{"compound": "gas-phase dissociative ionization e⁻ + GaMe3(OH2) → GaMe3⁺ + H2O + 2 e⁻", "method": "B2GP-PLYP-D3(BJ)//ωB97X-D3(BJ)", "remark": "not checked against measurements", "thermodynamic threshold energy at 0 K [eV]": 8.90}